Calculated properties

crystal & space group & system & method & result \\
\hline
α-SrSiO3 & C2/c & +2.4% uniaxial strain along [010] & r2SCAN & longest distance from Sr to its first shell of neighbours 2.785 Å; mean transverse strain -0.641 % \\
GaIn$_5$Sb$_5$As & P3m1, No. 156 & - & PET-OMAD-S (machine-learned potential) & lowest optical phonon at the zone centre (negative if imaginary) 23.60 cm⁻¹ \\
Ni$_2$Co$_3$Ir & Amm2, No. 38 & - & r2SCAN & magnetic moment 1.3 μB/atom \\
Al$_2$SSe$_2$ & Immm, No. 71 & - & PET-OMat-S (machine-learned potential) & bulk modulus 60 GPa \\